DFT results

When IrNbTaHf (F-43m, no. 216) is calculated with r2SCAN meta-GGA, the shear modulus of elasticity is 80.0 GPa, the Young's modulus is 213 GPa, the Poisson's ratio is 0.33, the volumetric mass density is 15.5 g/cm3, the modulus of hydrostatic compression is 213 GPa and the universal elastic anisotropy index is 0.12.

We ran r2SCAN meta-GGA on RhNiLa (Imma, no. 74) and found that its volume-normalized absorption cross section of a small nanosphere in water (400–700 nm) is 12 μm²/μm³ and its volume-normalized absorption cross section of a small nanosphere in water (700–1350 nm) is 3.6 μm²/μm³.

When Sn3Ca2 (P4/mbm, no. 127) is calculated with r2SCAN meta-GGA, the spectral reflectance R(λ) at 450 nm is 47 %, the spectral reflectance R(λ) at 550 nm is 54 %, the spectral reflectance R(λ) at 633 nm is 59 % and the spectral reflectance R(λ) at 650 nm is 58 %.

We ran r2SCAN meta-GGA on Au6Cu5Pd (Immm, no. 71) and found that its ρ × λ (worst axis) is 10.6 ×10⁻¹⁶ Ω m².